Computed values

Al₇BN₈ in Cm, no. 8, Mo atom occupying a B lattice site, an ordered alloy | r²SCAN | nearest-neighbour Mo–N distance, charge state +3: 1.86 Å | Δr(Mo) from the lattice site, q = +3: 0.14 Å | nearest-neighbour Mo–N distance, charge state +2: 1.89 Å | Δr(Mo) from the lattice site, q = +2: 0.20 Å | nearest-neighbour Mo–N distance, charge state +1: 1.99 Å | Δr(Mo) from the lattice site, q = +1: 0.26 Å